Computed values

ordered Ta0.5Nb0.5Pd (No. 99) (at the lattice parameters of TaVPd2) was studied in DFT (r2SCAN) (remark: without LO-TO splitting), where its highest optical phonon frequency at Γ equals 244 cm⁻¹.
Within PET-OMat-S (machine-learned potential), ordered GaP0.5As0.25Sb0.25 (No. 156) (ε_[1-100] = +1%, uniaxial) is found to have a volume of 23.9 Å³ per atom.
Pb2Sn2SSe3 (Pmm2) (-1.5% uniaxial strain along [010]) was studied in PET-OMat-S (machine-learned potential), where its volume equals 28.0 Å³ per atom.
Within GW (G0W0 from r2SCAN), CdPbAg2Cl6 (No. 146) is found to have a calculated band gap of 4.52 eV.
Y2Si2Se7 (No. 12) was studied in DFT-PBEsol (remark: without LO-TO splitting), where its highest optical phonon frequency at Γ equals 422 cm⁻¹.
Within DFT (LDA), VCsTe2 (No. 15) (remark: doubtful: it includes the strain energy of another functional's geometry) is found to have a ΔE_f of -0.47 eV atom⁻¹.
RuSi2 (No. 123) was studied in SevenNet-l3i5 (machine-learned potential), where its volume equals 14.6 Å³ per atom.
Within DFT (r2SCAN), RaPbSO6 (P312) (remark: without LO-TO splitting) is found to have a highest optical phonon frequency at Γ of 705 cm⁻¹.